Computed values

| compound | symmetry | functional | formation energy [eV per atom] |
|---|---|---|---|
| C16H28Co2N2O22P4 | P-1 | r2SCAN+rVV10 | -0.88 |
| intermetallic Ba3Pd2Sn3 | Cmcm | r²SCAN | -0.75 |
| barium lanthanum silver oxide (Ba2LaAg3O6) | P4/mmm | r²SCAN | -1.80 |
| thallium sulfide (Tl4S3) | P2_1/c | r2SCAN+rVV10 | -0.37 |
| C7H5Cl5OTi | P-1 | r2SCAN+rVV10 | -0.64 |
| magnesium titanium vanadium oxide (Mg14TiVO16) | Pmmm | r2SCAN+U | -2.93 |
| LaY3Ti4O12 | Pm | r2SCAN+U | -3.58 |
| intermetallic Ca2MgPt2Sn3 | Cm | r²SCAN | -0.82 |
| intermetallic CaLa6Co2 | Immm | r²SCAN | 0.02 |
| calcium nickel rhodium oxide (Ca2NiRhO6) | P2_1/c | r2SCAN+U | -1.92 |
| RbGa(HPO3)2 | P6_3mc | r²SCAN | -1.94 |
| Zr2Cu5Zn12 | R-3m | r²SCAN | -0.20 |